First-principles data

Compound & Symmetry & Case & Theory & Remark & Result \\
\hline
MgBeSn2As4 & I-4, #82 & - & r2SCAN+rVV10 & - & quadrupole coupling size (Be) 0.0066 MHz; highest NQR line (Be) 0.0033 MHz; field gradient Vzz (As) -21.9 ×10²¹ V/m²; field gradient's asymmetry (As) 0.56; quadrupole coupling size (As) 164 MHz; highest NQR line (As) 86.5 MHz \\
RbNaCeO3 & P21/m, #11 & - & r²SCAN & - & energy of formation -2.6 eV per atom \\
UGa2 & P6/mmm, #191 & - & r²SCAN & - & states at the Fermi level per eV per atom of its element (U 6d) 0.59; states at the Fermi level per eV per atom of its element (U 5f) 0.99; states at the Fermi level per eV per atom of its element (Ga 4s) 0.007; states at the Fermi level per eV per atom of its element (Ga 4p) 0.15 \\
La2Co5Zn5 & Pmmm, #47 & - & r²SCAN & - & nearest neighbours (Co–Co) 2.52 Å; nearest neighbours (Co–Zn) 2.52 Å; nearest neighbours (Zn–Zn) 2.64 Å; nearest neighbours (La–Zn) 2.95 Å \\
K2Po(OH)6 & R-3, #148 & - & HSE06 & - & calculated band gap 4.3 eV \\
BaAl2O4 & Pnma & - & r²SCAN & - & electron mass (along b) 0.21 m_e; electron mass (along a) 1.9 m_e; electron mass (along c) 37 m_e \\
Cs2VF6 & Immm, #71 & - & HSE06 & - & calculated band gap 3.3 eV \\
SrLa2Pd9 & R-3m, #166 & - & r²SCAN & - & states at the Fermi level per eV per atom of its element (Sr 4d) 0.22; states at the Fermi level per eV per atom of its element (La 5d) 0.36; states at the Fermi level per eV per atom of its element (La 4f) 0.028; states at the Fermi level per eV per atom of its element (Pd 4d) 0.26 \\
Rb2BaPu2O7 & I4/mmm, #139 & - & r2SCAN+U & - & volume 18 Å³ per atom \\
YCu6Si2 & P4/mmm, #123 & - & r²SCAN & - & field gradient Vzz (Si) 2.06 ×10²¹ V/m²; field gradient's asymmetry (Si) 0.00 \\
Y6C2TeS3 & C2/m & - & r²SCAN & - & plasma frequency 2.91 eV; rms Fermi velocity 4.78 ×10⁵ m/s; resistivity times mean free path 29.2 ×10⁻¹⁶ Ω m²; lowest plasma frequency 2.13 eV; highest plasma frequency 3.47 eV; resistivity times mean free path along best axis 20.5 ×10⁻¹⁶ Ω m² \\
Co2(AsO4)(OH) & Pnnm, #58 & - & r2SCAN+U & - & distance to the next valence band of its spin 0.21 eV \\
KSbBr2F4 & P42/m, #84 & 121Sb Mössbauer spectrum & r²SCAN & - & isomer shift against InSb (Sb) 7.28 mm/s; quadrupole coupling (Sb) 2.64 mm/s; field gradient Vzz (Sb) -6.01 ×10²¹ V/m²; field gradient's asymmetry (Sb) 0.14 \\
Al2Te4O11 & P21/c, #14 & - & r²SCAN & - & electron density of states mass 11 m_e; effective density of conduction states at 300 K 8.7e+20 per cm³; distance to the next conduction band 0.00 eV; hole mass 2.6 m_e; hole density of states mass 3.8 m_e; effective density of valence states at 300 K 1.9e+20 per cm³ \\
La3P2Te & Immm & - & r2SCAN+rVV10 & - & colour CIELAB (L*) 62; colour CIELAB (a*) -1; colour CIELAB (b*) 0.00; colour CIELAB (C*) 1 \\
Mn2Ni3As & R-3m & - & r²SCAN & - & reflectance (450 nm) 46 %; reflectance (550 nm) 56 %; reflectance (633 nm) 60 %; reflectance (650 nm) 60 % \\
Zr3Ru2Pt & P4/mmm, #123 & - & r²SCAN & - & shear modulus 56.8 GPa; Young's modulus 155 GPa; Poisson ratio 0.36; density 10.5 g/cm³; hydrostatic bulk modulus 186 GPa; universal anisotropy index 0.26 \\
Nb14WMo & Cmmm, #65 & - & r²SCAN & - & nearest neighbours (Nb–Mo) 2.77 Å; nearest neighbours (Nb–W) 2.77 Å; nearest neighbours (Nb–Nb) 2.84 Å \\
Fe4RhAu & F-43m, #216 & - & r²SCAN & metallic, and in good metals electrons carry most of the heat & bulk over shear modulus 2.16; longitudinal sound speed 5.16 km/s; transverse sound speed 2.76 km/s; mean sound speed 3.08 km/s; Debye temperature 389 K; minimum lattice thermal conductivity 1.1 W/(m K) \\
Li8AuCd3 & Cm, #8 & - & r²SCAN & - & energy of formation -0.3 eV per atom \\
Ba3Fe2HfO8 & P-3m1, #164 & - & r2SCAN+U shifted to the HSE06 gap & - & refractive index at long wavelengths 1.97; electronic permittivity 3.88; refractive index at 589 nm 2.02; birefringence at long wavelengths 0.130; birefringence at 589 nm 0.144; Abbe number 27 \\
Zr2Ta2Rh & I4/mmm, #139 & - & r²SCAN & - & colour CIELAB (L*) 80; colour CIELAB (a*) 2; colour CIELAB (b*) 1; colour CIELAB (C*) 2 \\
Fe3Co5 & R-3m, #166 & - & r²SCAN & - & magnetisation 2.34 T; spin polarisation at Fermi level -65 % \\
La2CuInSe5 & Cmc21, #36 & - & r²SCAN & - & energy of formation -1.5 eV per atom \\